At the GW (G0W0@r²SCAN) level, rhombohedral ScNbNi2Sn2 (R3m) shows a calculated direct band gap of 1.19 eV, a calculated E_g^SOC of 0.60 eV and a calculated direct band gap with SOC of 1.17 eV.

At the r²SCAN with HSE06 band edges level, La on Ba's site in cubic BaSnO3 (Pm-3m) (in the growth that favours it most) (remark: further charges may be stable; Its formation energy is below zero at every Fermi level, so either the crystal takes up this defect in bulk, or a competing phase that would limit it isn't listed) shows a defect formation energy at mid-gap of -1.37 eV.

According to HSE06, a v_As center in zinc blende gallium arsenide (F-43m) has an E(+/0) - E_VBM of 0.84 eV, an E_CBM - E(+/0) of 0.51 eV, an E(0/-) - E_VBM of 0.99 eV, an E_CBM - E(0/-) of 0.36 eV, an E(-/3-) - E_VBM of 1.10 eV and an E_CBM - E(-/3-) of 0.25 eV.

At the r²SCAN + spin-orbit coupling level, orthorhombic YCoRh (Imma) shows a magnetic anisotropy constant K of 0.082 MJ/m³, an anisotropy energy E_ani of 0.026 meV per magnetic atom, an anisotropy field B_a of 0.50 T, a hardness parameter κ of 0.78 and an upper bound on (BH)_max of 34 kJ/m³.

According to HSE06 + spin-orbit coupling, orthorhombic Sr3Al2Si2 (Immm) has an undoped thermopower S at 900 K with relaxation time inversely proportional to the DOS of 0 μV/K.

At the r2SCAN level, the 197Au Mössbauer spectrum of K2Ag2Au (Immm) shows an electric quadrupole splitting at the gold nucleus of -2.98 mm/s, an electric field gradient (EFG) V_zz at gold nuclei of -27.0 ×10²¹ V/m² and an asymmetry parameter η of the Au EFG tensor of 0.50.

At the r2SCAN level, cubic TaNbMoFe (F-43m) shows a θ_CW of -34 K.

According to r2SCAN, the 193Ir Mössbauer spectrum of Sr2IrPt3Ge4 (P-4m2) has an electric quadrupole splitting at the iridium nucleus of -0.80 mm/s, an electric field gradient (EFG) V_zz at iridium nuclei of -5.17 ×10²¹ V/m² and an asymmetry parameter η of the Ir EFG tensor of 0.00.

According to r2SCAN, Fe65Zr15B11C9 amorphous alloy (remark: a learned potential made the glass; the density missed its lab check) has an elastic modulus of 133.378 GPa, a mean coordination by solid-angle shells of 11.682 and a mean bond length by solid-angle shells of 2.578 Å.

According to r2SCAN, Ir-193 Moessbauer spectrometry of rhombohedral Ti3IrSe6 (R-3) has an electric quadrupole splitting at the iridium nucleus of -0.05 mm/s, an electric field gradient (EFG) V_zz at iridium nuclei of -0.30 ×10²¹ V/m² and an asymmetry parameter η of the Ir EFG tensor of 0.00.

At the r2SCAN level, tetragonal V3Ru2Rh (P4/mmm) shows a spin-wave stiffness of 1140 meV Å² and an exchange stiffness constant of 20 pJ/m.

According to HSE06 + spin-orbit coupling, conduction-band electrons in orthorhombic ScRhSi2 (Pnma) has a thermopower at 600 K for a doping level of 1e+18 cm⁻³ of 4 μV/K, a thermopower at 600 K for a doping level of 1e+19 cm⁻³ of 4 μV/K and a thermopower at 600 K for a doping level of 1e+20 cm⁻³ of 4 μV/K.

At the r²SCAN+rVV10 with HSE06 band edges level, pyrochlore Gd2Ti2O7(110)/cubic PbS(110) (remark: 4f levels left out; this method missed its lab check) shows a ΔE_c (Gd2Ti2O7 relative to PbS) of 0.29 eV.

According to r²SCAN with HSE06 band edges, a Sb_Sn center in cubic Ca6SnO8 (Fm-3m) (in the growth that favours it most) has a defect formation energy at mid-gap of -1.03 eV.

At the r²SCAN+rVV10 level, C15H18Br3ClO3 (C2) shows a mean Bader effective charge Q_B of C of 0.22 e and a mean Bader effective charge Q_B of H of 0.04 e.

At the r²SCAN + spin-orbit coupling level, hexagonal ordered InSe0.75S0.25 (P6_3mc) (remark: The undoped crystal's own electrons and holes change the coefficient by 10 μV/K or more up to 10¹⁸ per cm³ at 900 K, and the second set's often at heavier doping and lower temperature too. Those values hang on the gap, and on giving electrons and holes the same relaxation time. r2SCAN usually makes a gap too narrow. HSE06 gives these bands a gap of 1.25 eV) shows an intrinsic electrical conductivity in the a direction divided by the relaxation time at 600 K of 0.00033 ×10¹⁸ per Ω m s, an intrinsic electrical conductivity in the a direction divided by the relaxation time at 900 K of 0.012 ×10¹⁸ per Ω m s and an intrinsic c-axis conductivity per unit relaxation time (σ_c/τ) at T = 600 K of 0.00075 ×10¹⁸ per Ω m s.

At the r2SCAN level, a Ho/GaN(000-1) Schottky junction shows an interfacial energy per unit area (γ_int) of -2.36 J m⁻².

At the r²SCAN+rVV10 level, Au-197 Moessbauer spectrometry of orthorhombic AuInTe2 (Pbcn) shows an electric quadrupole splitting at the gold nucleus of -5.16 mm/s, an electric field gradient (EFG) V_zz at gold nuclei of -48.5 ×10²¹ V/m² and an asymmetry parameter η of the Au EFG tensor of 0.13.

At the r²SCAN+rVV10 level, TcSCl3 (P-1) shows a number of electrons in occupied 4d states per Tc atom of 5.4, a VBM-referenced center of mass of the occupied Tc 4d partial DOS of -3.23 eV, a number of electrons in occupied 3p states per S atom of 4.1, a VBM-referenced center of mass of the occupied S 3p partial DOS of -3.55 eV, a number of electrons in occupied 3p states per Cl atom of 5.3 and a VBM-referenced center of mass of the occupied Cl 3p partial DOS of -3.46 eV.

At the r2SCAN level, orthorhombic BaIrSn2 (Cmcm) shows an Ir quadrupolar coupling magnitude of 199 MHz and a highest pure quadrupole resonance frequency of iridium of 114 MHz.

At the r²SCAN + spin-orbit coupling level, orthorhombic MnPd5In2 (Fmmm) shows a Mn orbital moment for magnetization along the c axis of 0.015 μ_B and an orbital magnetic moment of manganese with spins along the b axis of 0.016 μ_B.

At the r2SCAN level, rhombohedral Ba3SbO6 (R-3) shows a spin-wave stiffness of 518 meV Å² and an exchange stiffness constant of 1.2 pJ/m.

According to r²SCAN + spin-orbit coupling, holes in C6H6KNaO7 (P-1) has a (PF/τ)_max (600 K) of 16 ×10¹⁰ W/(m K² s) and a (PF/τ)_max (900 K) of 16 ×10¹⁰ W/(m K² s).

At the r2SCAN level, Sr4Ag2Mn3O8Se2 (I4/mmm) shows a Curie point temperature of 210 K, a T_MFA of 348 K, a θ_CW of 321 K, an energy span of the magnon dispersion of 96 meV, a spin-wave stiffness of 97 meV Å² and an exchange stiffness constant of 1.5 pJ/m.